DFT results

gallium phosphide, point defect Ta_{Ga}, spin-polarized, total moment 1 μB at charge state +1 and 2 μB at charge state 0 by DD-r2SCAN (remark: such values missed their lab check) → E_rel (q = +1, from the q = 0 geometry) 0.11 eV, Huang-Rhys parameter for charge state +1, from the relaxed geometry of charge state 0 4.1, accepting-mode phonon energy ħΩ for charge state +1, along the +1/0 configuration coordinate 24 meV, E_rel (q = 0, from the q = +1 geometry) 0.11 eV, Huang-Rhys parameter for charge state 0, from the relaxed geometry of charge state +1 4.1, accepting-mode phonon energy ħΩ for charge state 0, along the +1/0 configuration coordinate 24 meV
unpassivated Ge(100) reconstructed into asymmetric dimers with p(2×2) periodicity, band of the antisymmetric C-H stretch of CH3 bonded to C (7 modes per cell) at the reacting site after the step Hf(NEtMe)4 → Hf(NEtMe)3* + NEtMe*, 1.3 nm² per periodic cell by PBEsol (remark: not checked against measurements; another conformer than in r2SCAN+rVV10; the product may have lower forms; rough, from few k-points) → in-plane IR intensity per cell (x + y) 210 km/mol
non-crystalline Ga-Zn oxide of metal composition Ga:Zn = 5:1, O atom (bonded to 3 Ga; to 2 Ga and 1 Zn without the defect; 2.50 Å from the defect) at interstitial H (charge -1; as H on metal; nearest metals Zn at 1.7 Å, Ga at 1.7 Å, Ga at 2.6 Å, Ga at 2.6 Å and Ga at 3.3 Å) by LAK on r2SCAN geometries (remark: such values missed their lab check; a learned potential made the glass; usually not the lowest form at this charge; the sign means little, as η is near 1) → ¹⁷O NMR quadrupolar coupling parameter C_Q -3.34 MHz
Cd-doped γ-InSe (space group R3m), 3.12% Cd on the In sublattice, 5.3×10²⁰ cm⁻³, no SOC, bulk layered, periodic neutral dopants at the undoped r2SCAN+rVV10 lattice constants, 3m site beside 3 Se and 1 In, lower half of the layer in z by LAK on r2SCAN+rVV10 geometries (remark: not checked against measurements; another form is close in energy, and other methods may prefer it) → hole Fermi energy Ev − EF of the undoped host at equal hole density in the rigid-band approximation 0.310 eV, density of states at the Fermi energy for a rigid-band model of the pristine host with equal hole density 2.9e+21 per eV per cm³
ferroelectric Pca2_1 Hf₀.₅Zr₀.₅O₂(001) film sandwiched between Ta-terminated TaN(111) electrodes under short-circuit conditions, 8 cation planes thick, ordered alloy, rock-salt TaN strained to fit the film, abrupt single-domain model, polarization counted from cubic fluorite, with 1/2 O added and 1/2 H added for each outermost cation at its top interface, polarized away from the top interface, planes counted from the interface that the polarization points away from by r2SCAN+rVV10 (remark: not checked against measurements; an electrode reconstructed) → local cation–anion polar displacement normal to the interface at cation plane 1 0.39 angstrom, local cation–anion polar displacement normal to the interface at cation plane 2 0.34 angstrom, local cation–anion polar displacement normal to the interface at cation plane 3 0.35 angstrom, local cation–anion polar displacement normal to the interface at cation plane 4 0.35 angstrom, local cation–anion polar displacement normal to the interface at cation plane 5 0.35 angstrom, local cation–anion polar displacement normal to the interface at cation plane 6 0.36 angstrom
hexagonal niobium disilicide (P6₂22, No. 180), vacancy-mediated migration of Ir, Nb-site substitutional–vacancy pair, vacancy also on the Nb site by PBEsol on r2SCAN geometries (remark: not checked against measurements) → impurity–vacancy binding energy (positive if attractive) 0.41 eV
tetragonal zirconium silicate (I4₁/amd, No. 141), (V_{Si}–F_{O}) defect complex, charge 0, spin 1/2, about Cs symmetry, nucleus: Si with 4 O at 1.62 to 1.64 Å, 4.33 Å from the atom with the most spin, mean of 2 alike by HSE06 (remark: the isotropic part lacks core polarization) → smallest-magnitude principal value of the ²⁹Si hyperfine tensor 0.31 MHz, intermediate-magnitude principal value of the ²⁹Si hyperfine tensor 0.68 MHz, ²⁹Si HF tensor principal value Aii (largest in magnitude) 0.72 MHz
amorphous In-Ga-Zn oxide (In:Ga:Zn = 2:1:3), Zn atom (neighbours O at 1.96, 1.99 and 1.99 Å; H at 1.65 Å; nearest metal Zn at 2.81 Å; 1.65 Å from the defect) at an O vacancy holding two H (charge +2; as one H on metal and a hydroxyl; the missing O was bonded to 1 Ga and 3 Zn; nearest metals Zn at 1.9 Å, Zn at 2.0 Å, Zn at 2.3 Å, Ga at 3.1 Å and Zn at 3.4 Å) by LAK on r2SCAN geometries (remark: such values missed their lab check; a learned potential made the glass; the sign means little, as η is near 1) → zinc-67 quadrupolar coupling C_Q -9.6 MHz, η (EFG) 0.99
SiH(CH3)3 adsorbed on Ru(0001) precovered with 3.1 Me-amd per nm², 1.59 nm² cell, Me-amd: N,N'-dimethylacetamidinate by RPBE//rev-vdW-DF2 (remark: the same calculation in rev-vdW-DF2 missed its lab check on clean surfaces) → E_ads (negative if bound) 0.25 eV
α-cristobalite SiO₂(101) surface with 4.9 single silanol groups per nm², band of the antisymmetric Hf-Cl stretch of Cl bonded to Hf (mixed with the skeletal bend at Hf bonded to two Cl and three O; 2 modes per cell) at the reacting site after the step O-HfCl3* + iPrOH → O-HfCl2(OiPr)* + HCl (earlier: HfCl4 binds at O-H and loses Cl as HCl), 1.6 nm² per periodic cell by r2SCAN+rVV10 (remark: the product may have lower forms) → mean bond length ⟨r⟩ of the stretching bonds 2.393 angstrom, k∥ (Cartesian, interatomic, along the bond) 11.0 eV/Å²
a-Si₃N₄ surface at coverages of 4.3 nm⁻² for NH₂ and 4.3 nm⁻² for NH, etch step (*N)2(*NH)Si(NH2) + HF(g) + NH3(g) → (*N)(*NH)SiF(NH2) + *NH + NH3(g) (HF breaking the Si-N back bond (to *N), with NH3 as the proton's relay), initial d(Si-N) = 1.71, 1.71, 1.81, 1.85 Å at the reacting Si, 1.81 Å bond broken, cell area 1.16 nm² by HSE06-D3(BJ)//r2SCAN+rVV10 (remark: r2SCAN+rVV10 missed its lab check on barriers; a lower path may exist; a proton is already shared or passed in the adsorbed state; its edge-sharing tetrahedra may be unusually reactive; one patch of a glass that a learned potential made; one site of one small amorphous model; the surface is metastable, as it has a lower form) → activation energy from the adsorbed state 2.13 eV
amorphous Ga-Zn oxide (Ga:Zn = 1:1), Zn atom (bonded to 4 O; 3.41 Å from the defect) at an O vacancy holding two H (charge 0; as two H on metals; the missing O was bonded to 2 Ga and 1 Zn; nearest metals Ga at 1.8 Å, Ga at 2.1 Å, Zn at 2.1 Å, Ga at 3.5 Å and Zn at 3.7 Å) by r2SCAN (remark: not checked against measurements; a learned potential made the glass; with the core hole its sign may differ) → Zn 1s binding energy shift without final-state effects, relative to the Zn average in the defect-free film 0.01 eV, change in the atom's initial-state Zn 1s binding energy on introducing the defect 0.03 eV